HSE06 predicts that CsPa(PO4)2 (space group P-3) has a calculated band gap Eg of 4.52 eV.

r2SCAN gives TiNb2Au (space group P4mm) a compression modulus of 164 GPa.

r2SCAN predicts that Mg2PdZn (space group P4/mmm) has a distance between the nearest magnesium and palladium atoms of 2.73 Å and a distance between the nearest magnesium and zinc atoms of 2.82 Å.

HSE06 predicts that Mn(H2PO4)2·4H2O (space group P-1) has a calculated band gap Eg of 5.49 eV.